Calculated properties

Within harmonic transition-state theory on optB88-vdW//rev-vdW-DF2, MoCl4* + H* → MoCl3* + HCl* on Mo(321) (remark: the same calculation in rev-vdW-DF2 missed its lab check on barriers; probably too high; only an estimate, as no saddle converged; a reactant or product has no intact minimum) is found to have a common logarithm of the rate constant of the forward reaction in s⁻¹ per site, at 200 °C and unit coverages of -16.6, a common logarithm of the rate constant of the forward reaction in s⁻¹ per site, at 300 °C and unit coverages of -11.1 and a common logarithm of the rate constant of the forward reaction in s⁻¹ per site, at 400 °C and unit coverages of -7.2.

SiH(CH3)3(a) → Si(CH3)3(a) + H(a) on the Ru(0001) surface with a preadsorbed silicon density of 11.8 atoms/nm² (periodic surface cell of 1.02 square nanometres) was studied in harmonic transition-state theory on r2SCAN+rVV10//rev-vdW-DF2 (remark: the same calculation in rev-vdW-DF2 missed its lab check on clean surfaces' barriers; the surface itself rearranges; the layer rearranges into a lower form than its reference; counts from the reactant's rearranged layer; may be too fast, as any rise to the separated fragments isn't counted), where its 200 °C forward rate constant, log10(k/s⁻¹) equals 9.7, its 300 °C forward rate constant, log10(k/s⁻¹) equals 10.0 and its 400 °C forward rate constant, log10(k/s⁻¹) equals 10.3.